2H-NbSe2 [P63/mmc], no spin by r²SCAN -> formation energy per atom -1.0 eV/atom
Pd4Ga3Sb [P21] by r²SCAN -> formation energy per atom -0.5 eV/atom